crystal  case  theory  quadrupole coupling eQVzz/h of ⁶⁹Ga [MHz]  net spin on the atom (in its Voronoi cell) [electrons]
GaN (gallium mononitride)  Fe replacing Ga neighboring a N self-interstitial, charge 0, spin 2, about Cs symmetry, nucleus: Ga with 4 N at 1.94 to 1.96 Å, 3.16 Å from the atom with the most spin, mean of 2 alike  DD-PBE0 on HSE06 geometries  -4.80  0.010